## trigonal NaLiTa2S4 [P-3m1]
SCAN results
calculated E_gap: 0.79 eV

## monoclinic PbBiO2F [P21/m], -1.5% uniaxial strain along [001]
DD-r²SCANH results
calculated E_gap: 4.00 eV

## Cd2HgBeS4 [Pmm2]
DFT-r2SCAN results
E_form: -0.72 eV atom⁻¹

## rhombohedral MgGe2Zn2O5 [R3m]
SevenNet-l3i5 (machine-learned potential) results
volume per atom: 14.0 Å^3/atom

## rhombohedral Rb4BeAs2 [R-3m]
DFT-PBEsol results
calculated E_gap: 0.74 eV

## Li4OBrI [I4mm]
DFT-PBEsol results
C13: 17.40 GPa
C33: 31.90 GPa
C44: 17.63 GPa
Poisson's ratio (Voigt–Reuss–Hill average): 0.224
longitudinal sound velocity vl (polycrystalline): 3.897 km s⁻¹
vt (polycrystal): 2.324 km s⁻¹

## rhombohedral Mg2Pb3S3Se2 [R-3m], +2% biaxial strain in the (10-10) plane
DFT-PBEsol results
strain-induced change in total energy: 5.806 meV atom⁻¹
average in-plane normal stress (+ tensile, − compressive): 1.946 GPa

## hexagonal BaRuFeS6 [P-6m2]
PBEsol+DMFT results
largest long-lived d-shell local moment in the paramagnetic state: 0.336 Bohr magnetons
largest instantaneous d-shell magnetic moment: 1.744 Bohr magnetons
quasiparticle mass enhancement factor m*/mb: 1.205

## tetragonal Ba3MgAg2 [P4/mmm]
DFT-HSE06 results
C33: 33.43 GPa
C44: 12.46 GPa
Poisson's ratio (Voigt–Reuss–Hill average): 0.238
longitudinal sound velocity vl (polycrystalline): 2.698 km s⁻¹
vt (polycrystal): 1.582 km s⁻¹
Debye temperature (elastic): 155.8 K

## cubic Pt3Tl [Pm-3m]
DFT-HSE06 results
electronic density of states near the Fermi level (within about 0.4 eV): 0.593 states/eV per atom
highest zone-center phonon frequency of the computed cell: 168.1 cm⁻¹

## Mg2YFe2 [I4/mmm]
DFT-r2SCAN results
net spin moment: 0.82 μ_B/atom

## NaCl-type GaN, -2% biaxial strain in the (111) plane
DFT-HSE06 results
calculated minimum direct band gap: 4.563 eV
strain-induced change in total energy: 15.33 meV atom⁻¹
average in-plane normal stress (+ tensile, − compressive): -13.67 GPa
experimental value: unstrained GaN (hexagonal, P63mc): band gap = 3.44 eV (298 K)